Simulation summary

## (101)-oriented α-cristobalite SiO₂ with single ≡Si–OH groups at a surface concentration of 4.9 nm⁻², butanethiol adsorbed, 1.63 nm² periodic slab model
transition-state theory on rev-vdW-DF2//r2SCAN+rVV10 results
remark: not checked against measurements
Arrhenius activation energy of molecular desorption (250 °C): 0.53 eV
log10 of the rate constant of molecular desorption in s⁻¹ (150 °C): 11.1
log10 of the rate constant of molecular desorption in s⁻¹ (250 °C): 12.3

## bare W(110), MoF6 adsorbed on a full inhibitor layer of trimethoxy(propyl)silane (bound by Si(nPr)(OMe)3 → SiC5H13O2* + CH2O* + ½ H2; 2.0 per nm²), less one molecule per cell,, 1.48 nm² cell
transition-state theory on r2SCAN+rVV10 results
remark: not checked against measurements; the reference layer relaxed to a lower form; with estimated vibrations
Arrhenius activation energy of molecular desorption (400 °C): 4.06 eV
log10 of the prefactor of molecular desorption in s⁻¹ (400 °C): 16.6
log10 of the rate constant of molecular desorption in s⁻¹ (250 °C): -22.6
log10 of the rate constant of molecular desorption in s⁻¹ (400 °C): -13.8
log10 of the rate constant of molecular desorption in s⁻¹ (550 °C): -8.3

## amorphous Si3N4 with 4.3 NH2 and 4.3 NH per nm², GeH4 adsorbed, 1.16 nm² cell
transition-state theory on HSE06-D3(BJ)//r2SCAN+rVV10 results
remark: not checked against measurements; one patch of a glass that a learned potential made; the slab has a lower form
Arrhenius activation energy of molecular desorption (250 °C): 0.34 eV
log10 of the rate constant of molecular desorption in s⁻¹ (150 °C): 10.4
log10 of the rate constant of molecular desorption in s⁻¹ (250 °C): 11.3
log10 of the rate constant of molecular desorption in s⁻¹ (350 °C): 11.8
log10 of the rate constant of molecular desorption in s⁻¹ (450 °C): 12.1